formula & symmetry & method & result \\
\hline
Ni15O16 & R-3m, no. 166 & r2SCAN+U shifted to the HSE06 gap & RI at 589 nm (polarization ⊥ c) 2.48; c-axis refractive index at 589 nm 2.80 \\
Zr2Pt2AlSb & I-42d & r2SCAN shifted to the HSE06 gap & RI at 589 nm (polarization ⊥ c) 5.20; c-axis refractive index at 589 nm 5.27 \\
Ba2CrO5 & I4mm, no. 107 & r2SCAN shifted to the HSE06 gap & RI at 589 nm (polarization ⊥ c) 2.29; c-axis refractive index at 589 nm 2.08 \\
C6H4Cl2O2S & P21/c & r2SCAN+rVV10 shifted to the HSE06 gap & index of refraction at 589 nm along a principal axis tilted 38° from a 1.68; refractive index n along [010] at λ = 589 nm 1.90; index of refraction at 589 nm for light polarized 39° from the c-axis 1.95 \\
CsKPaCl6 & P-31c, no. 163 & r2SCAN+rVV10 shifted to the HSE06 gap & RI at 589 nm (polarization ⊥ c) 1.64; c-axis refractive index at 589 nm 1.62 \\
C6H4N2S4 & P21/c & r2SCAN+rVV10 shifted to the HSE06 gap & index of refraction at 589 nm along a principal axis tilted 22° from a 1.69; index of refraction at 589 nm for light polarized 33° from the c-axis 2.36; refractive index n along [010] at λ = 589 nm 2.56 \\
Pa2N3F & C2/m, no. 12 & r2SCAN shifted to the HSE06 gap & index of refraction at 589 nm along a principal axis tilted 8° from a 2.94; refractive index n along [010] at λ = 589 nm 3.02; refractive index at 589 nm approximately along c* 3.02 \\
Pr5C2Br9 & P21/c & r2SCAN+rVV10 shifted to the HSE06 gap & index of refraction at 589 nm for light polarized 11° from the c-axis 2.42; index of refraction at 589 nm along a principal axis tilted 23° from a 2.66; refractive index n along [010] at λ = 589 nm 2.89 \\